| Formula | System | Theory | Remark | Result |
|---|---|---|---|---|
| Mo(110)-(2×1)-O (θ = 1/2, 3-fold hollow sites) | Cl atom (bonded to 3 Mo of the surface) of the adsorbed product of the step TiCl4 → TiCl3* + Cl*, coverage 0.89 per nm² | PBEsol ΔSCF on r²SCAN+rVV10 geometries | its lab check passed, but had no case like this; the product may have lower forms | Fermi-referenced Cl 2p3/2 XPS binding energy calibrated to a single measured peak 198.95 eV |
| alpha-Ga2O3 | Na on the Ga site, charge -2, no free-carrier scattering, 1e20 defects/cm³, averaged over directions | r²SCAN + T-matrix and Boltzmann transport | this method missed its lab check on dopants that give free carriers; the defect's scattering is probably a little low | lattice thermal conductivity κ_L at 300 K for a boundary mean free path of 20 nm 5.56 W/(m K); lattice thermal conductivity κ_L at 300 K for a boundary mean free path of 100 nm 8.58 W/(m K); lattice thermal conductivity κ_L at 300 K for a boundary mean free path of 1000 nm 12.7 W/(m K) |
| gas-phase dissociation Ga(OMe) → Ga + OCH3 | - | ωB97M-V//ωB97X-D3(BJ) | not checked against measurements | ΔE_diss(0 K) 4.02 eV |
| formation of the GaF⁺/NH2⁻ ion pair in electron collisions with free GaF(NH2) molecules | - | r²SCAN-D4//ωB97X-D3(BJ) | not checked against measurements | thermochemical threshold E_th(0 K) 11.21 eV |